Calculated properties

At the r²SCAN+SOC level, InZnRhZr [F-43m] shows a density of states within about 0.2 eV of the Fermi energy of 0.406 states/eV per atom and an average Fermi velocity of 2.821 10⁵ m/s. According to BEEF-vdW, a (100)-oriented GaNiFe2 surface [I4/mmm] (5.2 Å film) has a magnetic moment per atom of 1.3 μ_B/atom.